Simulation summary

hexagonal K3Bi (P63/mmc)
functional: DFT-r2SCAN
formation energy per atom: -0.51 eV atom⁻¹
observed: formation enthalpy = -226.5 kJ/mol

CoTe (P63/mmc), double counting: fixed, kelvin: 600
functional: PBEsol+DMFT at 600 K with a fixed double counting, paramagnetic
paramagnetic DMFT band gap: 0.0 eV
DMFT mass enhancement: 1.6
Sommerfeld parameter γ per f.u. in dynamical mean-field theory (DMFT): 5.2 mJ/(mol K²)
largest dynamically screened local magnetic moment along a single axis in the paramagnetic phase (DMFT): 0.3 μB
largest single-axis instantaneous local moment from dynamical mean-field theory: 1.39 μB